When the (110) surface of CaLaCuGa (F-43m) (12.8 Å film) is calculated with DFT (PBEsol), the work function φ is 3.11 eV.